With WC, we obtain for CsCl-type MnPd (under biaxial strain of -1% in the (111) plane) (remark: not the ground state; doubtful) an average vF of 4.879 10⁵ m/s. Calculations on L21 FeCo₂Ge (under biaxial strain of -3% in the (110) plane) with SOGGA yield an average vF of 2.258 10⁵ m/s, a spin polarization near EF of -65.35 %, a maximum atom-resolved spin moment of 2.678 μB, an E_strain of 26.74 meV/atom and a mean in-plane normal stress in the tension-positive convention of -13.19 GPa. With PBEsol, we obtain for Lu₂ZnSi [P4/mmm, No. 123] an average vF of 4.692 10⁵ m/s. Calculations on CaIn₂Sb [P4/mmm, No. 123] with LAK (remark: doubtful) yield an average vF of 7.812 10⁵ m/s. Calculations on ThS [Fm-3m] with r²SCAN+rVV10 (remark: doubtful) yield an average vF of 5.410 10⁵ m/s. Calculations on CV₂ [P3̄m1, No. 164] (under biaxial strain of +2% in the (112̄0) plane) with SCAN yield an average vF of 2.347 10⁵ m/s. Calculations on TlSb₂ [P6/mmm, No. 191] with PBEsol (remark: doubtful) yield an average vF of 10.22 10⁵ m/s. Calculations on full-Heusler Co₂MnGa with r2SCAN yield an average vF of 2.327 10⁵ m/s, a Voigt–Reuss–Hill shear modulus of 100.7 GPa, a Young's modulus (Voigt–Reuss–Hill average) of 255.7 GPa, a maximum atom-resolved spin moment of 3.039 μB, an energy per atom referenced to form 1 in space group P4/mmm of -53.90 meV/atom and a Poisson's ratio (Voigt–Reuss–Hill average) of 0.269. When it is measured, the ordered moment is 3 μB (L21, for Mn). With PBEsol, we obtain for Y₂ZnSi [P4/mmm, No. 123] (constrained to the La₂ZnSi lattice) an average vF of 3.604 10⁵ m/s. With rev-vdW-DF2, we obtain for L12 AgCu₃ (remark: doubtful) an average vF of 8.595 10⁵ m/s.